[transition-state theory on ωB97M(2)//PBE0-D3(BJ) with Lindemann falloff] gas-phase reaction Al(iPr-amd)I2 → Al(CH3)I2 + CH3CH(CH3)NC(CH3)NCHCH3, iPr-amd: N,N'-diisopropylacetamidinate (remark: the same calculation in ωB97M-V missed its lab check on main-group rates; the saddle lies below the separated products; a bond opens before this saddle, over an unknown barrier): log10 of an upper bound on the rate constant in s⁻¹ (300 °C, in 100 Pa of N2) = -12.2
[r2SCAN ΔSCF] amorphous Ga-Zn oxide (Ga:Zn = 5:1), nearest metal to an H on metal at an O vacancy holding one H (charge -1; with two electrons trapped on metals) (remark: not checked against measurements; a learned potential made the glass; without the cell's charged background, about 0.2 eV higher per unit of positive charge; most sites are probably less stable than at charge +1): core-level Ga 2p binding-energy shift (relative to its element's mean in the defect-free film, mean over 4 sites where that is Ga) = -0.52 eV, core-level Ga 2p binding-energy shift (relative to its element's mean in the defect-free film, lowest of 4 sites where that is Ga) = -0.79 eV, core-level Ga 2p binding-energy shift (relative to its element's mean in the defect-free film, highest of 4 sites where that is Ga) = -0.33 eV
[HSE06-D3(BJ)//r2SCAN+rVV10] α-cristobalite SiO2(101) at a hydroxyl coverage of 4.9 nm⁻² (one OH per silanol Si), reaction O-SiI3* + H → O-SiI2* + HI (ligand's removal by a hydrogen atom; following O-H* + SiI4 → O-SiI3* + HI; the grafted Si is bonded to one O of the surface), A_cell = 1.63 nm² (remark: not checked against measurements): reaction energy (from the separated reactants to the separated products) = -0.01 eV, reaction energy (from the separated reactants to the adsorbed products, before desorption) = -0.46 eV, desorption energy of the gaseous product = 0.45 eV
[r2SCAN-D4//ωB97X-D3(BJ)] the gas-phase dissociative ionization e⁻ + GeCl2(OMe2) → GeCl2⁺ + Me2O + 2 e⁻ (remark: not checked against measurements): thermochemical threshold energy at 0 K = 10.68 eV